Computed values

## Cs3ReO4 [I-42m], Ba substituting for Cs (site 1 of 2), 1 in 12
LDA results
total spin magnetic moment of the cell: 0.999 μB
max. atomic spin moment ms: 0.308 μB

## Al4GaIn3N8 [P3m1], neutral Al vacancy (site 2 of 4), 48-atom cell
PBEsol results
remark: doubtful: the moment doesn't fit the electron count, so bands are partly filled on this k-mesh
total spin magnetic moment of the cell: 2.66 μB
max. atomic spin moment ms: 0.465 μB

## CdMgO4Zn2 [I-42m], neutral Mg vacancy, 32-atom cell
PBEsol+SOC results
total spin magnetic moment of the cell: 1.973 μB
max. atomic spin moment ms: 0.300 μB
maximum magnitude of the site-projected orbital moment: 0.004 μB

## Ge2Pt5Si3Ti5 [Imm2], vanadium-on-Ti substitution (site 1 of 3), 1 in 10
r2SCAN+D3(BJ)-ATM results
total spin magnetic moment of the cell: 1 μB
max. atomic spin moment ms: 1.216 μB

## cubic double perovskite Ba2O6WZn, Ta-on-W substitution, 1 in 4
PBEsol results
remark: doubtful
total spin magnetic moment of the cell: 0.998 μB

## KLa2O6Ta [C2/m], F-on-O substitution (site 1 of 4), 1 in 24
PBEsol results
total spin magnetic moment of the cell: 1 μB
max. atomic spin moment ms: 0.046 μB

## Al2Br8Ti [C2/c], Hg-on-Al substitution, 1 in 8
rVV10 results
total spin magnetic moment of the cell: 7 μB
max. atomic spin moment ms: 1.578 μB

## BaCoF6 [R-3m], neutral Ba vacancy, 32-atom cell
BEEF-vdW results
total spin magnetic moment of the cell: 6 μB
max. atomic spin moment ms: 1.084 μB

## Ca2HgI4 [R-3m], neutral Ca-on-I antisite (site 1 of 2), 28-atom cell
LDA results
remark: doubtful
total spin magnetic moment of the cell: 0.281 μB
max. atomic spin moment ms: 0.102 μB

## CuO3Si [Pmma], Zn-on-Cu substitution, 1 in 8
r2SCAN+rVV10 results
remark: not the ground state
total spin magnetic moment of the cell: 7 μB
max. atomic spin moment ms: 0.724 μB

## high-temperature BaO3Si, Ga-on-Si substitution, 1 in 8
r2SCAN results
total spin magnetic moment of the cell: 1 μB
max. atomic spin moment ms: 0.597 μB

## InNbO4 [P2/c], Pt-on-In substitution, 1 in 8
AM05 results
total spin magnetic moment of the cell: 1 μB
max. atomic spin moment ms: 0.511 μB